Q: What does OFR2 give for N3 Y2 (P-3m1)?
A: The volume is 14 Å³/atom.